Calculated properties

With DFT-PBE, we obtain for Cd4Hg2S5Te (P3m1) a mass density of 5.665 g cm⁻³, a mean nearest-neighbour (NN) spacing of 2.592 Å, a lattice constant a of 4.279 Å, a c lattice constant of 21.05 Å and a ⟨d$_{NN}$⟩ (Hg site, 4-fold coordination) of 2.671 Å.
Calculations on AuLi2AsTe4 (P-42m) (-1.6% biaxial strain in the (110) plane) with revPBE yield a calculated bandgap energy of 0.00 eV.